DFT results

Compound	Space group	System	Method	Remark	Electron effective mass [m_0]	experiment
C$_{10}$F$_{22}$	P$\bar{1}$, No. 2	-	HISS	-	2.58	-
Pb7Se6Te	C2/m	-	DFT-PBEsol	doubtful: the gap is so narrow that the bands may be inverted	0.10	-
B1 NaF	-	ε$_{biax}$ = -0.8% in the (001) plane	TASK	doubtful: differences from other cells or methods may come from unequal k-meshes, smearings or other settings	0.62	-
Ga$_{2}$Se$_{2}$Te	I4$_{1}$md, No. 109	ε$_{biax}$ = -1% in the (100) plane	DFT-PBEsol	doubtful	0.34	-
Pb$_{3}$Ge$_{5}$Se$_{2}$Te$_{6}$	Cm, No. 8	uniaxial strain ε = +1% along [100]	LAK	-	0.42	-
CaIrO3-type MgGeO$_{3}$	-	P = 8 GPa	DFT-PBEsol	-	0.30	-
V$_{2}$MoO$_{8}$	Cmm2, No. 35	uniaxial strain ε = +0.75% along [100]	DFT-r2SCAN	-	0.97	-
wurtzite CdTe	P63mc	+0.8% biaxial strain in the (10-10) plane	DFT-r2SCAN	-	0.09	unstrained CdTe (phase not stated): electron mass = 0.096 m_e (at Γ)
C$_{2}$H$_{2}$N$_{4}$O$_{12}$	P2$_{1}$/c, No. 14	ε$_{biax}$ = -1.2% in the (010) plane	r2SCAN+D3(BJ)	-	7.47	-
SrMg$_{2}$Te$_{3}$	P$\bar{3}$m1, No. 164	-	WC	-	0.27	-
RbBrF	I4/mmm, No. 139	in the RbClF lattice	TM	-	1.07	-
C$_{4}$H$_{20}$Cl$_{6}$Ir$_{2}$O$_{6}$	P$\bar{1}$, No. 2	uniaxial strain ε = +3% along [100]	r2SCAN+D3(BJ)	doubtful	4.16	-
C$_{4}$H$_{4}$N$_{6}$S$_{2}$	C2/c, No. 15	-	DFT (LDA)	doubtful	6.59	-
BeP$_{2}$	P2$_{1}$/c, No. 14	ε$_{biax}$ = +1% in the (010) plane, all other strains zero	DFT-r2SCAN	doubtful	0.49	-
C$_{26}$H$_{18}$Se$_{2}$	P$\bar{1}$, No. 2	P = 2 GPa	r2SCAN+rVV10	doubtful	6.53	-
MgCd$_{5}$S$_{5}$Se	P3m1, No. 156	-	DFT-PBEsol	-	0.12	-